Computed values

| compound | symmetry | case | method | result |
|---|---|---|---|---|
| Cd4SeTe3 | #160 | +2% (10-10) biaxial strain | PBEsol | strain energy 4.715 meV atom⁻¹; mean in-plane stress (negative in compression) 1.237 GPa |
| Rh5B4 (rhodium boride) | #194 | under uniaxial strain of -1.5% in the [11-20] direction | PBEsol | strain energy 1.485 meV atom⁻¹; uniaxial stress (tension positive) -2.873 GPa |